DFT results

Task: estimate the PBEsol result for the band of the Si-O stretch of OH bonded to Si (mixed with the bend of OH bonded to Si; motion of the slab's own bonds; the lower in wavenumber of 2 such; 2 modes per cell) at the reacting site before the step O-MoCl4* + H2O → O-MoCl3(OH)* + HCl (earlier: MoCl5 binds at O-H and loses Cl as HCl) on α-cristobalite SiO2(101) with 4.9 single silanols per nm² (1.6 nm² cell).
Answer: average length of the stretching bonds 1.637 angstrom

Task: estimate the PBEsol result for the band of the Si-H stretch of SiH bonded to two Si (one mode per cell) at the reacting site after the step Cl* + H* → HCl(g) (with both atoms from the first of two neighbouring top atoms that aren't dimerised (SiH-Cl and SiH-H); each site atom also has an outer H) on Si(001)-2×1 with adsorbed H on all spectator sites (simulation cell of 2.4 nm²) (remark: the product may have lower forms).
Answer: average length of the stretching bonds 1.508 angstrom